Calculated properties

At the DFT (PBEsol) level, Ga_Ge in TiGeO4 in Cmmm, no. 65 (1 in every 4 substituted) shows an energy of substitution of 1.23 eV.
At the r2SCAN meta-GGA level, a (010) slab of K2Ag2GeSe4 in Fddd, no. 70 (d_slab = 10.2 Å) shows an avg. NN distance rNN of 2.599 angstrom, a distance between the top and bottom atomic planes of the slab of 9.757 angstrom and a separation of the closest pair of atoms of 2.348 angstrom.
At the r2SCAN meta-GGA level, Sb_S (next to 2 Sn and 1 Zr) in a sheet of ZrSnS2Te2 (1 in every 12 substituted) (remark: doubtful) shows a vacuum work function of 5.66 eV.
According to HSE06 hybrid DFT, Al_Sb in tetradymite-type Sb2SeTe2 in R-3m, no. 166 (1 in every 14 substituted) (remark: doubtful: it includes the strain energy of another functional's geometry) has an energy of substitution of -1.16 eV.